First-principles data

| formula | symmetry | system | method | remark | result |
|---|---|---|---|---|---|
| Rb2AgBiCl6 | Fm-3m, no. 225 | - | PBEsol | - | m_h* (harmonic average over directions) 0.381 m_e; Hill shear modulus 9.07 GPa; Hill Young's modulus E_H 24.75 GPa; C11 50.66 GPa; C12 20.10 GPa |
| La2Mn4Al3GaC2 | I4mm, no. 107 | - | PBEsol | - | cell volume per atom 15 A^3/atom |
| V4Ni | C2/m, no. 12 | - | LDA | doubtful: it includes the strain energy of another functional's geometry | E_f -0.1 eV/atom |
| RaSrSTe | R3m, no. 160 | +1% uniaxial strain along [0001] | PBEsol | - | static relative permittivity 13 |